Simulation summary

Compound, Symmetry, System, Method, Remark, Overall reaction energy per atom removed [eV]
MgCl2(10-14) slab, -, "reaction Mg* + 2 Cl* + 2 PF3(g) → Mg vacancy + MgCl2(PF3)2(g) at a top Mg atom (originally bonded to 5 Cl), 1.56 nm² supercell", rev-vdW-DF2//r2SCAN+rVV10, not checked against measurements, 2.61
amorphous ZrF4, -, "reaction Zr* + 4 F* + CH3OH(g) → Zr vacancy + ZrF3(OCH3)(g) + HF(g) at a top Zr atom (originally bonded to 6 F), 1.39 nm² cell", rev-vdW-DF2//r2SCAN+rVV10, r2SCAN+rVV10 missed its lab check on which materials etch; one site of one small amorphous model, 2.73
clean NiO(100) slab, -, "reaction Ni* + 2 HCl(g) + 2 pyridine(g) → Ni vacancy holding 2 H + NiCl2(py)2(g) (py = pyridine) at a top Ni atom (originally bonded to 5 O), 1.38 nm² supercell", r2SCAN+rVV10, not checked against measurements; a structure isn't fully relaxed; another spin state is close in energy, -2.04
fluorinated (-111)-oriented slab of monoclinic HfO2 with 18.3 × 10¹⁴ fluorine atoms per cm², -, "reaction Hf* + 4 F* + Si(CH3)3(OCH3)(g) → Hf vacancy + HfF3(OCH3)(g) + SiF(CH3)3(g) at a top Hf atom (originally bonded to 6 F; already out on the surface, 6.3 Å from its lattice site), rebuilt surface, 1.31 nm² simulation cell", RPBE//r2SCAN+rVV10, "r2SCAN+rVV10 missed its lab check on which materials etch; the surface has many rebuilt forms, and lower ones may exist; the surface is metastable, as it has a lower form", 0.70
crystalline CaO, Fm-3m, etch reaction CaO(s) + 2 HCl(g) + NH3(g) → CaCl2(NH3)(g) + H2O(g), r2SCAN+rVV10, -, -0.13
FeCl2(10-14), -, "reaction Fe* + 2 Cl* + 2 CH4(g) → Fe vacancy + Fe(CH3)2(g) + 2 HCl(g) at a top Fe atom (originally bonded to 5 Cl), 1.50 nm² cell", HSE06-D3(BJ)//r2SCAN+rVV10, r2SCAN+rVV10 missed its lab check on which materials etch; includes a rearrangement of the surface; the vacancy's form may be peculiar to r2SCAN+rVV10, 7.74
bulk PbF2, Fm-3m, etch reaction PbF2(s) + 2 CH3OH(g) → Pb(OCH3)2(g) + 2 HF(g), HSE06-D3(BJ)//r2SCAN+rVV10, only r2SCAN+rVV10 has a lab check's verdict, 3.43
crystalline SnF4, I4/mmm, etch reaction SnF4(s) + PEt3(g) → SnF4(PEt3)(g), RPBE//r2SCAN+rVV10, only r2SCAN+rVV10 has a lab check's verdict, -0.82